- Sr2Ga2Ge [C2/m]: DFT (PBEsol) density of states N(E) averaged over approximately E_F ± 0.2 eV 0.383 states/eV per atom, shear modulus (VRH average) 30.12 GPa, Young's modulus (Voigt–Reuss–Hill average) 72.78 GPa, Poisson's ratio ν_H in the Hill approximation 0.208, polycrystalline P-wave velocity 4.089 km s⁻¹, transverse sound velocity v_t of the polycrystalline aggregate 2.482 km s⁻¹
- Mg2SnSiAs4 [I-4]: DFT-LDA ΔE_f -0.29 eV per atom
- AuCuSnBi intermetallic [P3m1], (11-20) facet, 8.7 Å film: DFT (PBEsol) density of states N(E) averaged over approximately E_F ± 0.2 eV 0.454 states/eV per atom
- Sr5Au2Ag intermetallic [Fmmm], nickel incorporated on the gold sublattice, 1 in 8: DFT (PBEsol) substitution energy E_sub 1.73 eV